DFT results

formula; symmetry; case; functional; remark; result
low-density amorphous structure of InGaZnO4 at 5.24 grams per cubic centimetre; -; O atom (bonded to 3 In and 1 Ga at 1.89 to 2.26 Å), quenched, defect-free, sample ID 6; HSE06 on r2SCAN geometries; "such values missed their lab check; a learned potential made the glass"; electric quadrupole coupling constant C_Q of the O-17 nucleus -2.47 MHz
diamond cubic Si; Fd-3m; copper substitutional (CuSi), charge -2, spin 1/2, about Cs symmetry, nucleus: Si with 4 Si at 2.36 Å, 7.54 Å from the atom with the most spin, mean of 2 alike; DD-PBE0 on HSE06 geometries; -; local spin population from Voronoi analysis 0.020 electrons
amorphous Si3N4 with 4.3 NH2 and 4.3 NH per nm²; -; "H2O adsorbed on a full inhibitor layer of benzotriazole (bound by benzotriazole + NH2* → C6H4N3* + NH3; 3.4 per nm²), 1.16 nm² cell"; rev-vdW-DF2//r2SCAN+rVV10; "r2SCAN+rVV10 missed its lab check on layers' densities and losses; one patch of a glass that a learned potential made; the slab has a lower form"; molecular ΔE_ads (negative for binding) -0.58 eV
w-AlN; -; substitutional germanium on the aluminum site (GeAl), charge state -1, free-carrier scattering neglected, defect concentration 1 × 10²⁰ cm⁻³, directionally averaged; HSE06 (partly with r2SCAN force constants) + T-matrix and Boltzmann transport; "the same calculation in r2SCAN missed its lab check on dopants that give free carriers; the defect's scattering is probably a little low"; "reduction in lattice thermal conductivity at 300 K 69 %; added lattice thermal resistivity Δ(1/κL) at 300 K 6.6 m K/kW"
neutral Mn atom interacting with a neutral Rh atom in vacuum; -; collision: head-on, energy: CM frame, electronic state: lowest found; scalar-relativistic Hartree-Fock; not checked against measurements; r_min at 3000 eV 0.4203 angstrom
SiOCH model surface of methylated a-SiO2 (2.8 Si-CH3/nm², 1.4 OH/nm²); -; "reaction O-[C3H9Si]* + Ru(EtCp)2 → O-Ru(EtCp)* + [C3H9Si]EtCp (Ru(EtCp)2 = bis(ethylcyclopentadienyl)ruthenium) at a full inhibitor layer of (dimethylamino)trimethylsilane (bound by SiMe3(NMe2) + H* → SiC3H9* + C2H7N; 0.7 per nm²), lateral cell area 1.45 nm², under 10 Pa of gas"; transition-state theory on ωB97M-V//r2SCAN+rVV10; "not checked against measurements; a higher saddle may lie on the way; from a constrained structure, not a true saddle; one patch of a glass that a learned potential made; the slab may have a lower form; with estimated vibrations"; "common logarithm of the net per-site reaction rate in s⁻¹ at 150 °C, competition from other reactions ignored -39.5; common logarithm of the net per-site reaction rate in s⁻¹ at 250 °C, competition from other reactions ignored -31.6; common logarithm of the net per-site reaction rate in s⁻¹ at 350 °C, competition from other reactions ignored -26.6"
Ga dangling bond with two As and one O back-bond near the Al2O3/Ga-terminated GaAs(001) interface; -; 0.8 Å into the GaAs from interface 1, the upper cation-terminated (001) face of GaAs against Al2O3, total charge 0, reaction: Ga-H → bare Ga + H in a nearby bond; r²SCAN; "one path at one site in one model; the bonds that change differ from those named; a higher saddle may be missing; not checked against measurements"; "Ea (forward) 2.15 eV; activation energy of the reverse reaction 0.69 eV"
reaction cyclo[CH(CH(CH3)2)CH2CH2CH(CH3)CH2CH2]* → cyclo[C(CH(CH3)2)CH2CH2CH(CH3)CH2CH2]* + H* on Ru(0001); -; -; optB88-vdW//rev-vdW-DF2; the same calculation in rev-vdW-DF2 missed its lab check; "barrier height from the adsorbed reactant to the transition state 1.10 eV; apparent activation barrier, referenced to the gas-phase reactant -0.13 eV"
reaction Rh(cod)(Cp)* → Rh(cyclo[CCHCHCHCH])(cod)* + H* on Rh(111) precovered with 1.3 (Cp) per nm²; -; 1.57 nm² cell, cod: 1,5-cyclooctadiene; harmonic transition-state theory on optB88-vdW//rev-vdW-DF2; "the same calculation in rev-vdW-DF2 missed its lab check on clean surfaces' barriers; any barrier to entering the layer is left out; may be too fast, as any rise to the separated fragments isn't counted"; log10 of the unblocked reaction probability per gas-surface encounter at 300 °C (no blocking by the layer) 0.0
t-ZrO2; -; substitutional sulfur on the oxygen site (SO); HSE; a further charge may be stable; "most positive thermodynamically stable charge state 6 e; lowest thermodynamically stable charge state 0.00 e"
amorphous 4:1:1 indium-gallium-zinc oxide; -; "O atom (bonded to 3 In; 3.15 Å from the defect) at interstitial H (charge -1; as H on metal; nearest metals In at 1.8 Å, In at 2.0 Å, In at 2.9 Å, In at 3.0 Å and Ga at 3.0 Å)"; LAK on r2SCAN geometries; "such values missed their lab check; a learned potential made the glass; usually not the lowest form at this charge"; electric quadrupole coupling constant C_Q of the O-17 nucleus 4.51 MHz
gas-phase reaction TeHEt → TeH + Et; -; -; a collision-limit estimate on ωB97M-V//PBE0-D3(BJ); "not checked against measurements; spin-orbit coupling is treated only roughly"; "upper bound on log10(k∞/s⁻¹) at 200 °C -5.0; upper bound on log10(k∞/s⁻¹) at 300 °C -1.0; upper bound on log10(k∞/s⁻¹) at 400 °C 1.7"
Ga0.75Sc0.25N (wurtzite), La content 16.7% of cation sites; -; zero stress, one Ga28Sc12La8N48 special quasirandom structure (SQS); DFT-LDA; not checked against measurements; k_t² 9.5 %
monoclinic HfO2; P2_1/c; interstitial rhodium (Rh(i)), spin magnetic moments of 1 and 0 μB in charge states +4 and +3, respectively; HSE; "an unsure charge correction; such values missed their lab check"; PL band width W(0 K) for electron capture by the +4 state 0.50 eV
gaseous YI2(OH); -; name: hydroxodiiodoyttrium; ωB97X-D3(BJ); -; "ZPE correction 0.376 eV; harmonic wavenumber of the lowest-frequency vibration 42 cm-1; highest harmonic frequency 3990 cm-1"
a free-standing (10-10) film of 6 cation layers cut from wurtzite (P63mc) ZnO; -; 2×1 cell, with 5 H2O taken up on each face per 34 Å² cell; r2SCAN on r2SCAN+rVV10 geometries; not checked against measurements; total energy minus the energies of bulk wurtzite (B4, P63mc) and isolated H2O at 0 K -191.3 meV per cation